Calculated properties

Formula; Space group; Case; Functional; Isotropic aggregate VP [km s⁻¹]; vt (polycrystal) [km s⁻¹]; Debye characteristic temperature from elastic data [K]
ZnNi2Pt; I-4m2; -; GGA-PBEsol; 4.867; 2.338; 339.7
Mg7ZnSi4; P-43m; -; SevenNet-0 (machine-learned potential); 6.259; 3.182; 385.6
Nb4Ni4Si3Ge; I4mm; -; GGA-PBEsol; 6.731; 3.652; 509.6
ZrHf2Sr2O8; C2/m; -; GGA-PBEsol; 5.341; 2.783; 375.9
Sr6AsP3; Cm; -; GGA-PBEsol; 4.020; 2.175; 232.6
Ga3AlAs2Sb2; C2; -; MACE-MPA-0 (machine-learned potential); 4.309; 2.407; 267.5
AlAgScLi; F-43m; -; HSE12s; 5.674; 3.383; 433.3
Ga2Al2PSb3; Fmm2; -; GGA-PBEsol; 4.745; 2.694; 299.4
Ga2Cd4AgNaSe8; Pm; -; GGA-PBEsol; 3.592; 1.644; 184.2
zinc blende SiGe; F-43m; at 1.5 GPa; PET-OMAD-S (machine-learned potential); 6.015; 3.400; 409.2
Cd3BeTe3Se; R3m; -; GGA-PBEsol; 3.543; 1.784; 193.5
SnAu4Ag; F-43m; -; MACE-MPA-0 (machine-learned potential); 2.860; 1.052; 129.8
NbSnBa2O6; Fm-3m; -; MACE-MPA-0 (machine-learned potential); 5.243; 3.308; 440.9
Co2MoTa; Pmmm; -; GGA-PBEsol; 5.471; 2.612; 371.4
Li4K4TeSe3; Pm; -; GGA-PBEsol; 3.710; 2.179; 248.0
In5Ga2P7; Imm2; -; GGA-PBEsol; 5.070; 2.808; 323.7
AuAgRh2Hf8; I4/mmm; -; GGA-PBEsol; 4.042; 2.103; 262.3
B5PAs2Sb2; Imm2; -; GGA-PBEsol; 7.191; 4.570; 611.1
Cu2VYTe4; P2/m; -; GGA-PBEsol; 3.423; 1.691; 192.2
HfZrPt2Ga4; Amm2; -; HSE; 4.658; 2.472; 321.6
ZrMnAg2Se4; Fmm2; -; r²SCAN; 3.462; 1.289; 145.1
InAl3PAsSb2; Amm2; -; GGA-PBEsol; 4.895; 2.707; 301.1
Pt7Ru; Fm-3m; -; PET-OMAD-S (machine-learned potential); 4.319; 1.954; 267.3
AuAg2LiNa2C6; C2; -; HISS; 3.889; 2.070; 253.1